Simulation summary

## non-crystalline InGaZnO4, O atom (bonded to 3 In and 1 Ga; 2.95 Å from the defect) at interstitial H (charge -1; as a hydroxyl; nearest metals Ga at 2.5 Å, Ga at 2.7 Å, In at 2.7 Å, Zn at 2.7 Å and Ga at 2.8 Å)
r²SCAN results
remark: such values missed their lab check; a learned potential made the glass; it may ionize in a larger cell; metals trap two of the electrons, and in HSE06 such forms are almost never as stable as charge +1; includes a lasting rearrangement of the glass
quadrupole coupling C_Q of ¹⁷O: 1.67 MHz
field-gradient asymmetry η: 0.82